Computed values

[r2SCAN] a-InGaO (In:Ga = 1:5), O atom (bonded to 3 Ga; 2.89 Å from the defect) at an O vacancy holding one H (charge +1; as H on metal; the missing O was bonded to 3 Ga; nearest metals Ga at 1.7 Å, Ga at 2.1 Å, Ga at 2.2 Å, Ga at 3.4 Å and Ga at 3.6 Å) (remark: not checked against measurements; a learned potential made the glass; the structure isn't a minimum in HSE06; without the cell's charged background, about 0.2 eV higher per unit of positive charge; with the core hole its sign may differ): O 1s BE shift (initial state only) vs. mean O BE of the defect-free film = 0.29 eV, initial-state ΔBE(O 1s) vs. the same atom without the defect = 0.14 eV
[r2SCAN] a-InGaO (In:Ga = 1:2), O atom (bonded to 2 In and 1 Ga; 3.79 Å from the defect) at an O vacancy (charge +2; the missing O was bonded to 3 In and 1 Ga; nearest metals Ga at 2.3 Å, In at 2.3 Å, In at 2.4 Å, In at 2.7 Å and Ga at 2.9 Å) (remark: not checked against measurements; a learned potential made the glass; without the cell's charged background, about 0.2 eV higher per unit of positive charge; with the core hole its sign may differ): O 1s BE shift (initial state only) vs. mean O BE of the defect-free film = -0.85 eV, initial-state ΔBE(O 1s) vs. the same atom without the defect = -0.05 eV
[r2SCAN] amorphous In-Zn oxide (In:Zn = 1:1), O atom (bonded to 3 In and 1 Zn; 3.13 Å from the defect) at an O vacancy (charge 0; the missing O was bonded to 3 In and 1 Zn; nearest metals Zn at 1.6 Å, In at 2.0 Å, In at 2.0 Å, In at 2.9 Å and In at 3.1 Å) (remark: not checked against measurements; a learned potential made the glass; with the core hole its sign may differ): O 1s BE shift (initial state only) vs. mean O BE of the defect-free film = 0.24 eV, initial-state ΔBE(O 1s) vs. the same atom without the defect = -0.01 eV
[r2SCAN] amorphous In-Ga-Zn-O (In:Ga:Zn = 1:2:1), O atom (bonded to 1 In, 2 Ga and 1 Zn; 2.82 Å from the defect) at interstitial H (charge -1; as H on metal; nearest metals Zn at 1.6 Å, Zn at 1.8 Å, Zn at 2.9 Å, In at 3.3 Å and Ga at 3.5 Å) (remark: not checked against measurements; a learned potential made the glass; usually not the lowest form at this charge; includes a lasting rearrangement of the glass; without the cell's charged background, about 0.2 eV higher per unit of positive charge; with the core hole its sign may differ): O 1s BE shift (initial state only) vs. mean O BE of the defect-free film = 0.46 eV, initial-state ΔBE(O 1s) vs. the same atom without the defect = -0.12 eV
[r2SCAN] amorphous In-Ga-Zn-O (In:Ga:Zn = 3:2:1), O atom (bonded to 1 In, 1 Ga and 1 Zn; 3.40 Å from the defect) at interstitial H (charge +1; as a hydroxyl; nearest metals In at 2.3 Å, In at 2.5 Å, In at 2.6 Å, Zn at 2.7 Å and In at 2.8 Å) (remark: not checked against measurements; a learned potential made the glass; without the cell's charged background, about 0.2 eV higher per unit of positive charge; with the core hole its sign may differ): O 1s BE shift (initial state only) vs. mean O BE of the defect-free film = -0.10 eV, initial-state ΔBE(O 1s) vs. the same atom without the defect = 0.11 eV
[r2SCAN] amorphous In-Ga-Zn oxide (In:Ga:Zn = 4:2:3), O atom (neighbours Zn at 1.96 Å (which has 3 O), Zn at 2.00 Å (4 O), In at 2.16 Å (5 O), In at 2.20 Å (4 O); 2.58 Å from the defect) at an O vacancy (charge 0; the missing O was bonded to 2 In and 1 Zn; nearest metals In at 1.8 Å, Zn at 2.0 Å, In at 2.1 Å, In at 3.5 Å and Ga at 3.5 Å) (remark: not checked against measurements; a learned potential made the glass; with the core hole its sign may differ): O 1s BE shift (initial state only) vs. mean O BE of the defect-free film = 0.59 eV, initial-state ΔBE(O 1s) vs. the same atom without the defect = 0.51 eV
[r2SCAN] non-crystalline Ga2O3, O atom (bonded to 3 Ga; 1.62 Å from the defect) at interstitial H (charge +1; as a hydroxyl; nearest metals Ga at 2.4 Å, Ga at 2.4 Å, Ga at 2.6 Å, Ga at 2.7 Å and Ga at 3.4 Å) (remark: not checked against measurements; a learned potential made the glass; without the cell's charged background, about 0.2 eV higher per unit of positive charge; with the core hole its sign may differ): O 1s BE shift (initial state only) vs. mean O BE of the defect-free film = -0.39 eV, initial-state ΔBE(O 1s) vs. the same atom without the defect = 0.20 eV
[r2SCAN] amorphous In-Ga-Zn-O (In:Ga:Zn = 1:1:4), O atom (bonded to 2 In, 1 Ga and 1 Zn; 3.88 Å from the defect) at an O vacancy with one H 3.0 Å away (charge -1; as H on metal; the missing O was bonded to 1 In and 2 Zn; the metals nearest to the vacant site are In at 1.5 Å, Zn at 1.7 Å, Zn at 2.6 Å, Ga at 3.1 Å and Zn at 3.1 Å) (remark: not checked against measurements; a learned potential made the glass; metals trap two of the electrons, and in HSE06 such forms are almost never as stable as charge +1; without the cell's charged background, about 0.2 eV higher per unit of positive charge; with the core hole its sign may differ): O 1s BE shift (initial state only) vs. mean O BE of the defect-free film = -0.13 eV, initial-state ΔBE(O 1s) vs. the same atom without the defect = 0.06 eV
[r2SCAN] amorphous In-Ga-Zn oxide (In:Ga:Zn = 1:4:1), O atom (bonded to 2 Ga and 1 Zn; 3.23 Å from the defect) at an O vacancy holding two H (charge +2; as one H on metal and a hydroxyl; the missing O was bonded to 3 Ga and 1 Zn; nearest metals Ga at 1.8 Å, Ga at 2.0 Å, Ga at 2.4 Å, Zn at 2.7 Å and Ga at 3.5 Å) (remark: not checked against measurements; a learned potential made the glass; without the cell's charged background, about 0.2 eV higher per unit of positive charge; with the core hole its sign may differ): O 1s BE shift (initial state only) vs. mean O BE of the defect-free film = -0.14 eV, initial-state ΔBE(O 1s) vs. the same atom without the defect = 0.47 eV
[r2SCAN] a-InZnO (In:Zn = 2:1), O atom (bonded to 3 In and 1 Zn; 3.95 Å from the defect) at an O vacancy (charge 0; the missing O was bonded to 3 In; nearest metals In at 1.6 Å, In at 2.0 Å, In at 2.1 Å, Zn at 3.6 Å and Zn at 3.6 Å) (remark: not checked against measurements; a learned potential made the glass; with the core hole its sign may differ): O 1s BE shift (initial state only) vs. mean O BE of the defect-free film = 0.63 eV, initial-state ΔBE(O 1s) vs. the same atom without the defect = 0.03 eV
[r2SCAN] amorphous In-Ga-Zn-O (In:Ga:Zn = 2:1:1), O atom (bonded to 3 In and 1 Ga; 2.63 Å from the defect) at an O vacancy holding one H (charge +1; as H on metal; the missing O was bonded to 3 In and 1 Zn; nearest metals In at 2.0 Å, Zn at 2.0 Å, In at 2.3 Å, In at 2.4 Å and Ga at 3.2 Å) (remark: not checked against measurements; a learned potential made the glass; without the cell's charged background, about 0.2 eV higher per unit of positive charge; with the core hole its sign may differ): O 1s BE shift (initial state only) vs. mean O BE of the defect-free film = 0.02 eV, initial-state ΔBE(O 1s) vs. the same atom without the defect = 0.65 eV
[r2SCAN] amorphous In-Ga-Zn-O (In:Ga:Zn = 2:3:1), O atom (bonded to 1 In and 2 Ga; 3.21 Å from the defect) at an O vacancy with one H 2.6 Å away (charge -1; as H on metal; the missing O was bonded to 3 In; the metals nearest to the vacant site are In at 1.5 Å, In at 2.0 Å, In at 2.3 Å, Ga at 3.1 Å and Zn at 3.2 Å) (remark: not checked against measurements; a learned potential made the glass; metals trap two of the electrons, and in HSE06 such forms are almost never as stable as charge +1; without the cell's charged background, about 0.2 eV higher per unit of positive charge; with the core hole its sign may differ): O 1s BE shift (initial state only) vs. mean O BE of the defect-free film = -0.08 eV, initial-state ΔBE(O 1s) vs. the same atom without the defect = 0.06 eV
[r2SCAN] a-GaZnO (Ga:Zn = 1:1), O atom (bonded to 2 Ga and 1 Zn; 3.94 Å from the defect) at interstitial H (charge +1; as a hydroxyl; nearest metals Zn at 2.2 Å, Ga at 2.3 Å, Zn at 2.4 Å, Zn at 2.6 Å and Ga at 2.6 Å) (remark: not checked against measurements; a learned potential made the glass; without the cell's charged background, about 0.2 eV higher per unit of positive charge; with the core hole its sign may differ): O 1s BE shift (initial state only) vs. mean O BE of the defect-free film = 0.12 eV, initial-state ΔBE(O 1s) vs. the same atom without the defect = 0.26 eV
[r2SCAN] amorphous In-Ga oxide (In:Ga = 2:1), O atom (neighbours In at 2.08 Å (which has 4 O), In at 2.23 Å (5 O), In at 2.24 Å (6 O); 3.19 Å from the defect) at interstitial H (charge -1; as H on metal; nearest metals In at 1.8 Å, In at 2.0 Å, In at 2.1 Å, Ga at 3.2 Å and In at 3.5 Å) (remark: not checked against measurements; a learned potential made the glass; usually not the lowest form at this charge; without the cell's charged background, about 0.2 eV higher per unit of positive charge; with the core hole its sign may differ): O 1s BE shift (initial state only) vs. mean O BE of the defect-free film = 0.15 eV, initial-state ΔBE(O 1s) vs. the same atom without the defect = 0.44 eV
[r2SCAN] amorphous InGaZnO4 generated with a cooling rate of 3 K/ps, O atom (bonded to 1 In, 1 Ga and 2 Zn; 3.27 Å from the defect) at an O vacancy (charge 0; the missing O was bonded to 2 In and 1 Ga; nearest metals In at 1.4 Å, In at 2.3 Å, Ga at 2.4 Å, In at 3.1 Å and Zn at 3.2 Å) (remark: not checked against measurements; a learned potential made the glass; with the core hole its sign may differ): O 1s BE shift (initial state only) vs. mean O BE of the defect-free film = -0.07 eV, initial-state ΔBE(O 1s) vs. the same atom without the defect = 0.05 eV
[r2SCAN] a-InGaO (In:Ga = 1:1), O atom (bonded to 2 In and 1 Ga; 2.77 Å from the defect) at an O vacancy holding two H (charge 0; as two H on metals; the missing O was bonded to 2 In and 2 Ga; nearest metals Ga at 2.2 Å, Ga at 2.2 Å, In at 2.3 Å, In at 2.8 Å and In at 3.4 Å) (remark: not checked against measurements; a learned potential made the glass; with the core hole its sign may differ): O 1s BE shift (initial state only) vs. mean O BE of the defect-free film = -0.78 eV, initial-state ΔBE(O 1s) vs. the same atom without the defect = 0.07 eV
[r2SCAN] a-GaZnO (Ga:Zn = 1:2), O atom (bonded to 2 Ga and 1 Zn; 2.86 Å from the defect) at an O vacancy (charge 0; the missing O was bonded to 1 Ga and 2 Zn; nearest metals Ga at 1.5 Å, Zn at 1.5 Å, Zn at 1.9 Å, Ga at 3.0 Å and Zn at 3.3 Å) (remark: not checked against measurements; a learned potential made the glass; with the core hole its sign may differ): O 1s BE shift (initial state only) vs. mean O BE of the defect-free film = -0.11 eV, initial-state ΔBE(O 1s) vs. the same atom without the defect = -0.19 eV
[r2SCAN] amorphous In-Zn oxide (In:Zn = 1:5), O atom (bonded to 2 In and 2 Zn; 3.92 Å from the defect) at interstitial H (charge +1; as a hydroxyl; nearest metals Zn at 2.3 Å, Zn at 2.4 Å, In at 2.5 Å, In at 2.7 Å and Zn at 2.9 Å) (remark: not checked against measurements; a learned potential made the glass; without the cell's charged background, about 0.2 eV higher per unit of positive charge; with the core hole its sign may differ): O 1s BE shift (initial state only) vs. mean O BE of the defect-free film = 0.08 eV, initial-state ΔBE(O 1s) vs. the same atom without the defect = 0.28 eV
[r2SCAN] amorphous In-Ga-Zn-O (In:Ga:Zn = 2:1:2), O atom (bonded to 2 In and 1 Zn; 3.40 Å from the defect) at an O vacancy with one H 3.5 Å away (charge -1; as H on metal; the missing O was bonded to 1 In, 1 Ga and 1 Zn; the metals nearest to the vacant site are Zn at 1.7 Å, In at 1.9 Å, In at 2.4 Å, Zn at 3.3 Å and In at 3.4 Å) (remark: not checked against measurements; a learned potential made the glass; it may ionize in a larger cell; metals trap two of the electrons, and in HSE06 such forms are almost never as stable as charge +1; without the cell's charged background, about 0.2 eV higher per unit of positive charge; with the core hole its sign may differ): O 1s BE shift (initial state only) vs. mean O BE of the defect-free film = -0.33 eV, initial-state ΔBE(O 1s) vs. the same atom without the defect = 0.15 eV
[r2SCAN] a-GaZnO (Ga:Zn = 5:1), O atom (bonded to 3 Ga; 3.59 Å from the defect) at an O vacancy holding two H (charge +2; as one H on metal and a hydroxyl; the missing O was bonded to 3 Ga; nearest metals Ga at 1.9 Å, Ga at 2.0 Å, Ga at 2.1 Å, Zn at 3.0 Å and Ga at 3.1 Å) (remark: not checked against measurements; a learned potential made the glass; without the cell's charged background, about 0.2 eV higher per unit of positive charge; with the core hole its sign may differ): O 1s BE shift (initial state only) vs. mean O BE of the defect-free film = 0.19 eV, initial-state ΔBE(O 1s) vs. the same atom without the defect = -0.01 eV
[r2SCAN] amorphous Ga-Zn oxide (Ga:Zn = 2:1), O atom (bonded to 2 Ga and 1 Zn; 3.72 Å from the defect) at interstitial H (charge -1; as a hydroxyl; nearest metals Ga at 2.4 Å, Zn at 2.6 Å, Zn at 2.7 Å, Zn at 3.1 Å and Ga at 3.2 Å) (remark: not checked against measurements; a learned potential made the glass; metals trap two of the electrons; without the cell's charged background, about 0.2 eV higher per unit of positive charge; with the core hole its sign may differ): O 1s BE shift (initial state only) vs. mean O BE of the defect-free film = 0.03 eV, initial-state ΔBE(O 1s) vs. the same atom without the defect = -0.24 eV
[r2SCAN] a-InZnO (In:Zn = 1:2), O atom (bonded to 4 Zn; 3.62 Å from the defect) at interstitial H (charge -1; as H on metal; nearest metals Zn at 1.7 Å, Zn at 2.0 Å, In at 2.0 Å, In at 2.8 Å and Zn at 3.3 Å) (remark: not checked against measurements; a learned potential made the glass; it may ionize in a larger cell; usually not the lowest form at this charge; without the cell's charged background, about 0.2 eV higher per unit of positive charge; with the core hole its sign may differ): O 1s BE shift (initial state only) vs. mean O BE of the defect-free film = 0.15 eV, initial-state ΔBE(O 1s) vs. the same atom without the defect = -0.04 eV
[r2SCAN] amorphous In-Zn oxide (In:Zn = 1:3), O atom (bonded to 2 In and 2 Zn; 2.75 Å from the defect) at an O vacancy holding one H (charge -1; as H on metal; the missing O was bonded to 3 In and 1 Zn; nearest metals In at 1.6 Å, In at 2.0 Å, Zn at 2.3 Å, In at 2.7 Å and In at 3.6 Å) (remark: not checked against measurements; a learned potential made the glass; it may ionize in a larger cell; metals trap two of the electrons, and in HSE06 such forms are almost never as stable as charge +1; without the cell's charged background, about 0.2 eV higher per unit of positive charge; with the core hole its sign may differ): O 1s BE shift (initial state only) vs. mean O BE of the defect-free film = -0.06 eV, initial-state ΔBE(O 1s) vs. the same atom without the defect = -0.11 eV
[r2SCAN] a-GaZnO (Ga:Zn = 1:5), O atom (bonded to 4 Zn; 2.75 Å from the defect) at an O vacancy holding one H (charge -1; as H on metal; the missing O was bonded to 4 Zn; nearest metals Zn at 1.9 Å, Zn at 2.0 Å, Zn at 2.1 Å, Zn at 2.2 Å and Zn at 3.4 Å) (remark: not checked against measurements; a learned potential made the glass; it may ionize in a larger cell; metals trap two of the electrons, and in HSE06 such forms are almost never as stable as charge +1; without the cell's charged background, about 0.2 eV higher per unit of positive charge; with the core hole its sign may differ): O 1s BE shift (initial state only) vs. mean O BE of the defect-free film = -0.03 eV, initial-state ΔBE(O 1s) vs. the same atom without the defect = -0.08 eV
[r2SCAN] a-InZnO (In:Zn = 5:1), O atom (bonded to 2 In and 2 Zn; 3.49 Å from the defect) at interstitial H (charge +1; as a hydroxyl; nearest metals Zn at 2.3 Å, Zn at 2.3 Å, In at 2.5 Å, In at 2.6 Å and In at 2.7 Å) (remark: not checked against measurements; a learned potential made the glass; without the cell's charged background, about 0.2 eV higher per unit of positive charge; with the core hole its sign may differ): O 1s BE shift (initial state only) vs. mean O BE of the defect-free film = -0.48 eV, initial-state ΔBE(O 1s) vs. the same atom without the defect = 0.10 eV
[r2SCAN] amorphous In-Ga-Zn-O (In:Ga:Zn = 10:1:1), O atom (of a hydroxyl; neighbours In at 2.16 Å (which has 6 O), In at 2.22 Å (5 O), In at 2.46 Å (6 O); H at 0.970 Å; 0.97 Å from the defect) at interstitial H (charge +1; as a hydroxyl; nearest metals In at 2.5 Å, In at 2.6 Å, In at 2.6 Å, In at 2.8 Å and In at 3.1 Å) (remark: not checked against measurements; a learned potential made the glass; includes a lasting rearrangement of the glass; without the cell's charged background, about 0.2 eV higher per unit of positive charge; with the core hole its sign may differ): O 1s BE shift (initial state only) vs. mean O BE of the defect-free film = 0.85 eV, initial-state ΔBE(O 1s) vs. the same atom without the defect = 0.91 eV
[r2SCAN] amorphous In-Ga-Zn oxide (In:Ga:Zn = 1:3:2), O atom (bonded to 2 In and 1 Ga; 2.71 Å from the defect) at an O vacancy holding one H (charge +1; as H on metal; the missing O was bonded to 2 Ga and 1 Zn; nearest metals Ga at 1.8 Å, Ga at 1.9 Å, Zn at 2.2 Å, Ga at 2.9 Å and Zn at 3.4 Å) (remark: not checked against measurements; a learned potential made the glass; without the cell's charged background, about 0.2 eV higher per unit of positive charge; with the core hole its sign may differ): O 1s BE shift (initial state only) vs. mean O BE of the defect-free film = -0.23 eV, initial-state ΔBE(O 1s) vs. the same atom without the defect = 0.23 eV
[r2SCAN] amorphous In-Ga-Zn-O (In:Ga:Zn = 4:1:1), O atom (bonded to 3 In and 1 Zn; 2.67 Å from the defect) at interstitial H (charge +1; as a hydroxyl; nearest metals Zn at 2.4 Å, Ga at 2.5 Å, In at 2.6 Å, In at 2.8 Å and In at 2.9 Å) (remark: not checked against measurements; a learned potential made the glass; without the cell's charged background, about 0.2 eV higher per unit of positive charge; with the core hole its sign may differ): O 1s BE shift (initial state only) vs. mean O BE of the defect-free film = 0.02 eV, initial-state ΔBE(O 1s) vs. the same atom without the defect = -0.01 eV
[r2SCAN] non-crystalline In2O3, O atom (bonded to 3 In; 3.04 Å from the defect) at an O vacancy with one H 3.8 Å away (charge -1; as H on metal; the missing O was bonded to 3 In; the metals nearest to the vacant site are In at 1.8 Å, In at 1.9 Å, In at 2.2 Å, In at 3.5 Å and In at 3.5 Å) (remark: not checked against measurements; a learned potential made the glass; it may ionize in a larger cell; metals trap two of the electrons, and in HSE06 such forms are almost never as stable as charge +1; without the cell's charged background, about 0.2 eV higher per unit of positive charge; with the core hole its sign may differ): O 1s BE shift (initial state only) vs. mean O BE of the defect-free film = 0.16 eV, initial-state ΔBE(O 1s) vs. the same atom without the defect = 0.30 eV